Gd2PdN2 [I4/mmm]
functional: GGA-PBE
highest magnetic moment on any atom: 6.77 μ_B
Js: 0.00 T
spin polarization ratio at the Fermi energy (absolute value): 0.0 %
magnetic energy difference ΔE = E_other − EFM (lowest-energy other order): -4 meV per magnetic atom

NaBaF3 [Pm-3m]
functional: GGA-PBE
ΔEf: -3.27 eV/atom

SrCuSi2O6 [P-1]
functional: r²SCAN
magnetic moment: 0.00 μB per atom

Ge3 Hf7 O20 [C2], start: r²SCAN
functional: G0W0 from r²SCAN
min. Eg^dir (G0W0, r2SCAN start): 6.50 eV
Eg,dir − Eg (G0W0 on r2SCAN): 0.15 eV

Co5 H1 [I4/m]
functional: r²SCAN
highest magnetic moment on any atom: 1.83 μ_B
Js: 1.86 T
spin polarization ratio at the Fermi energy (absolute value): 66 %
magnetic energy difference ΔE = E_other − EFM (lowest-energy other order): 189 meV per magnetic atom

Au3 Cu1 [Pm-3m]
functional: r²SCAN
computed band gap: 0.00 eV
lab value: band gap 0 eV (ordered L1_2, metallic, no gap)

Ge1 P1 Zr1 [P4/nmm]
functional: r²SCAN
calculated density: 6.00 g/cm3
energy of cohesion: 5.17 eV/atom
DOS at the Fermi level: 0.30 per eV per atom

F1 Ho1 Se1 [P4/nmm]
functional: r²SCAN
remark: 4f levels left out
computed band gap: 1.46 eV

S8 Ta1 [P1]
functional: r²SCAN+rVV10
cell volume per atom: 25.1 Å³ per atom

(C2H7N)(C2N2S4) [P1]
functional: r²SCAN+D4
ΔEf: 0.09 eV/atom

Mn1 O12 Rb2 Sb4 [C2/m]
functional: r²SCAN
cell volume per atom: 17.1 Å³ per atom

Ge2 Mn2 Ti1 [I4/mmm]
functional: r²SCAN
ΔEf: -0.22 eV/atom